Calculated properties

Crystal & System & Theory & Remark & Change in the cation's energy on relaxing from the neutral's geometry [eV] & Change in the anion's energy on relaxing from the neutral's geometry [eV] \\
\hline
gaseous TaHCl & name: chlorohydridotantalum & ωB97M-V//ωB97X-D3(BJ) & a ground state's spin is unsure & -0.40 & -0.16 \\
gaseous SiH2(nPr) & name: dihydrido(propyl)silicon & ωB97M-V//ωB97X-D3(BJ) & - & -1.10 & -0.51 \\